First-principles data

With HSE06, we obtain for the point defect B<sub>S</sub> in B1 PbS (remark: spin-orbit coupling matters here, and is left out; a charge may not be stable; this method missed its lab check) a transition level ε(3+/3-) measured from the VBM of 0.51 eV and a transition level ε(3+/3-) measured down from the CBM of 0.29 eV. Calculations on an extra Co atom in amorphous Ge2As3Se5 (mean over cells' lowest sites) with HSE06 on r²SCAN geometries (remark: not checked against measurements; a learned potential made the glass; the guest binds to a flaw of the glass in some cells; an electronic state is unsure; charge or spin leaves the guest in some cells; inside a band) yield a transition level ε(3+/2+) measured from the VBM of -0.53 eV. With r²SCAN, we obtain for the N<sub>As</sub>–Sn<sub>Ga</sub> pair in cubic GaAs (global-minimum configuration found for each charge state) a transition level ε(0/-) measured from the VBM of 0.91 eV, a pressure derivative of the (0/-1) level position above the valence-band maximum of 23 meV/GPa and a pressure dependence of the (0/-1) level depth below E<sub>C</sub>, d(E<sub>C</sub> − E<sub>T</sub>)/dP of 88 meV/GPa. Calculations on P substitutional at the Cl site of freestanding single-layer BiOCl with dielectric-dependent range-separated hybrid r²SCAN (remark: the same atoms are lower as another defect; one charge is never the lowest in HSE06 (negative U); such values missed their lab check) yield a transition level ε(0/-) measured from the VBM of 2.68 eV, a transition level ε(0/-) measured down from the CBM of 2.25 eV and a defect level ε(0/-1) with respect to the vacuum level of -6.13 eV. Calculations on an Al atom occupying a Si lattice site neighboring a vanadium atom occupying a Si lattice site in 4H-SiC [P6<sub>3</sub>mc] (global-minimum configuration found for each charge state) with r²SCAN (remark: not checked against measurements) yield a transition level ε(0/-) measured from the VBM of 1.43 eV, a pressure derivative of the (0/-1) level position above the valence-band maximum of 12 meV/GPa and a pressure dependence of the (0/-1) level depth below E<sub>C</sub>, d(E<sub>C</sub> − E<sub>T</sub>)/dP of -10 meV/GPa. With r²SCAN with HSE06 band edges, we obtain for the point defect Fe<sub>Li</sub> in ferroelectric LiNbO<sub>3</sub> [R3c] (remark: less sure for a partly filled d or f shell; the host's gap is unsure; this method missed its lab check) a transition level ε(4+/2+) measured from the VBM of 1.53 eV, a transition level ε(4+/2+) measured down from the CBM of 3.50 eV, a transition level ε(2+/+) measured from the VBM of 3.32 eV and a transition level ε(2+/+) measured down from the CBM of 1.71 eV. With DD-RSH-CAM, we obtain for the point defect Be<sub>Al</sub> in monoclinic yttrium aluminum nitride (YAl<sub>3</sub>N<sub>4</sub>) [Cm] (ordered alloy, Wyckoff position 2a, coordinated by 4 N at an average distance of 1.92 Å) (remark: this method missed its lab check) a transition level ε(0/-) measured from the VBM of 1.88 eV and a transition level ε(0/-) measured down from the CBM of 2.38 eV. With DD-RSH-CAM, we obtain for the point defect Fe<sub>i</sub> in GaSb-I (remark: an unsure finite-size correction; a lower state may be missing; spin-orbit coupling matters here, and is left out; less sure for a partly filled d or f shell; this method missed its lab check) a transition level ε(2+/+) measured from the VBM of 0.36 eV and a transition level ε(2+/+) measured down from the CBM of 0.66 eV. With HSE06, we obtain for a vanadium atom occupying an Al lattice site in cubic ordered Ga<sub>0.875</sub>Al<sub>0.125</sub>As [F-43m] (alloy with ordered site occupancies) (remark: spin-orbit coupling matters here, and is left out; less sure for a partly filled d or f shell; this method missed its lab check) a transition level ε(0/-) measured from the VBM of 1.33 eV and a transition level ε(0/-) measured down from the CBM of 0.15 eV. Calculations on Ge adatom on a freestanding 2H-MoSe<sub>2</sub> monolayer with HSE06 (remark: the defect holds the carrier little better than the perfect sheet does; such values missed their lab check) yield a transition level ε(0/-) measured from the VBM of 2.20 eV, a transition level ε(0/-) measured down from the CBM of -0.22 eV and a defect level ε(0/-1) with respect to the vacuum level of -3.53 eV. With r²SCAN+rVV10, we obtain for N vacancy filled by CH<sub>2</sub> in a freestanding h-BN monolayer (remark: the same atoms are lower as another defect; such values missed their lab check) a transition level ε(+/0) measured from the VBM of 1.82 eV, a defect level ε(+1/0) with respect to the vacuum level of -4.22 eV, a transition level ε(0/-) measured from the VBM of 2.28 eV and a defect level ε(0/-1) with respect to the vacuum level of -3.77 eV. With HISS, we obtain for F on O's site in hexagonal La2O3 [P-3m1] (on the O site with 6 La neighbours at a mean 2.73 Å, net spin 0 μB at charge +1 and 1 μB at charge 0) (remark: the host itself traps this carrier about as well; this method missed its lab check) a transition level ε(+/0) measured from the VBM of 5.68 eV and a transition level ε(+/0) measured down from the CBM of 0.21 eV.